Simulation summary

formula & symmetry & system & functional & result \\
\hline
BaSrScAlPo5 & Cmc21 & - & r²SCAN+rVV10 & net spin moment 0.0 μB/atom \\
1-micrometre layer of GaAs containing 2 × 10¹⁵ dopant atoms per cubic centimetre & - & - & golden-rule ionisation rates on PBE orbitals with energies matched to HSE06 & Eth for electron-initiated impact ionization 3.29 eV \\
solid solution of 25 mol% MoS₂ in WS₂, P-doped at a level of 10^17.5 cm⁻³, after growth at 1025 °C with anion share 0.4 & - & - & VASP (PBEsol with hybrid band edges) & log10 p (cm^-3) 16.15; thermal ionisation energy of the acceptor 0.247 eV; dopant chemical potential relative to saturation -0.402 eV \\
NaH & Fm-3m & element: H, temperature: 600, vacancies: 2 & PET-MAD corrected by r²SCAN, by classical dynamics & Ea for H diffusion (2% H-site vacancies, DFT-corrected MLIP-MD) 0.65 eV \\